Calculated properties

Calculations on Cd2SrF6 (P-31m) with HSE06 hybrid DFT yield a volume of 16.8 A^3/atom. With HSE06 hybrid DFT, we obtain for ordered Al0.5Ga0.5NbSb (P-4m2) a volume of 19.2 A^3/atom. With HSE06 hybrid DFT, we obtain for InAl2GaBAs5 (Cm) (+1% biaxial strain in the (001) plane) a volume of 22.0 A^3/atom. Calculations on InSr2KBr6 (R3) with DFT (PBEsol) yield a volume of 37.5 A^3/atom.